1. Se (selenium) in Pm-3m: LDA (remark: doubtful: it includes the strain energy of another functional's geometry) energy relative to the C2/m structure -4.35 meV/atom
2. HfZrO4 (HZO) in P21/c: LDA (remark: doubtful: it includes the strain energy of another functional's geometry) energy relative to the C2/m structure 11.82 meV/atom